Mo [Im3̄m], cleavage along a (100) plane doped with Au at Mo sites, Au areal density 2.52 nm⁻², i.e. 1 per 4 in-plane primitive cells, uncharged cell, interlayer spacing 1.58 Å at the cut by r2SCAN+rVV10 on r2SCAN geometries (remark: the same calculation in r2SCAN missed its lab check; r2SCAN probably overstates the clean faces' magnetism) → change in relaxed work of separation per Au atom (bulk-to-surface segregation energy, negative if embrittling) -2.74 eV, relative change in relaxed work of separation with respect to the pure crystal -14.8 %